Calculated properties

Crystal  Space group  Case  Theory  Remark  Electronic DOS in a window of about ±0.2 eV centered on the Fermi energy [states/eV per atom]  Fermi-surface average of vF [10⁵ m/s]
tetragonal Sc₂RuNi  P4/mmm  at 20 gigapascals  GGA-PBEsol  doubtful  0.392  4.086